1. monoclinic Cd$_2$HgMg$_2$Te$_5$ (C2), neutral Te vacancy (V$_{Te}$) (next to 1 Cd, 1 Hg and 2 Mg), supercell size: 30 atoms: HSE06 calculated widest band gap in the vicinity of the Fermi level 2.144 eV, calculated occupied-unoccupied gap 2.144 eV
2. triclinic As$_8$GeSi$_2$SnZn$_4$ (P1): MS1 DOS within ~0.4 eV of E$_F$ 0.082 states/eV per atom